{"compound": "WSeTe", "system": "sheet, two layers, turned 180°, Te over W", "method": "PBE+D3(BJ)", "remark": "doubtful", "electron affinity χ [eV]": 4.43}
{"compound": "AgAlSeS", "space_group": "I212121", "system": "1 + 1 superlattice", "method": "PBEsol+D3", "me* [m_e]": 0.17}
{"compound": "NaAgCl2", "space_group": "P4/mmm", "system": "(1+1) SL", "method": "MACE-MPA-0 (machine-learned potential)", "volume per atom [Å³ per atom]": 22.7}
{"compound": "HfZrCl8", "space_group": "P2", "system": "(1+1) SL", "method": "PBE+D3(BJ)", "calculated VBM–CBM gap [eV]": 3.61}